Calculations on ZnCd2SSe2 (I-4m2) with HSE06@PBE yield a theoretical electronic band gap of 1.7 eV. With GGA-PBE, we obtain for a neutral interstitial hydrogen atom in Ga2CaP2 (P63/mmc) (periodic cell with 30 atoms) a maximum host-atom displacement of 0.255 Å. With rSCAN, we obtain for β-gallium oxide (remark: doubtful: it includes the strain energy of another functional's geometry) a heat of formation of -2.1 eV atom⁻¹. Measurements on it find a formation enthalpy of -255.8 kcal/mol, or -2.219 eV/atom (298 K, combustion). Calculations on a free-standing 2D crystal of Zn2GeP2Cl2 (C2) (number of layers: 1) with PBE+D3(BJ) yield a heat of formation of -0.2 eV atom⁻¹. Calculations on CuAgCeGe2 (I-4m2) with MACE-MPA-0 (machine-learned potential) yield an elastic tensor component C44 of 44.99 GPa. With GGA-PBE, we obtain for tungsten-site antimony in a sheet of WTaSe4 (16.7% Sb-doped) a vertical height h between the lowest and highest atoms of 3.421 Å, a doped-site bond distance d_avg, averaged over the 6 nearest neighbours of 2.767 Å and a relative variation of the area per atom of 1.822 %. With r²SCAN, we obtain for a neutral silicon self-interstitial in Ni7IrGe2Si6 (Pm) (32-atom supercell, referenced to the pure elements) (remark: doubtful: it includes the strain energy of another functional's geometry) a defect formation energy of 2.3 eV. Calculations on a neutral oxygen vacancy defect (next to 1 Ge, 1 Hf and 1 Ti) in TiHfGe2O8 (Immm) (36-atom supercell, referenced to the pure elements) with GGA-PBEsol (remark: doubtful: it includes the strain energy of another functional's geometry) yield a defect formation energy of 4.5 eV. With GGA-PBE, we obtain for a (11-20)-oriented surface of Sr2Ag2AsPb (P-6m2) (4.7-Å-thick slab) an electron work function of 3.6 eV. Calculations on Zn2Ti3O8 (R-3m) with r²SCAN yield a mean atomic volume of 11 A^3/atom. With GGA-PBEsol, we obtain for a neutral antimony vacancy defect in B2AsSb (R3m) (periodic cell with 28 atoms) a net spin magnetization integrated over the cell of 0.999 Bohr magnetons and a maximum site-projected spin moment of 0.299 Bohr magnetons. With PW91, we obtain for a (001)-oriented surface of orthorhombic Sn2Ni3 (4.1-Å-thick slab) an electron work function of 4.3 eV.